Computed values

Ir(111), with a quarter layer of O in fcc hollows (2×2), surface Ir atom (bonded to O and 9 Ir, and to Ga of the adsorbate; 1.2 Å below the adsorbate-free surface's top heavy atom; one of 3 alike) beside reacted GaMe3 (split into CH3Ga (on Ir) and 2 × CH3 (on Ir)), coverage 0.98 per nm² by RPBE ΔSCF on r2SCAN+rVV10 geometries (remark: its lab check passed, but had no case like this; other products may be lower) → binding energy of the Ir 4f7/2 photoemission line (zero at the Fermi level, calibrated using one measured line) 60.67 eV, Ir 4f7/2 relative binding energy (substrate line set to zero) -0.14 eV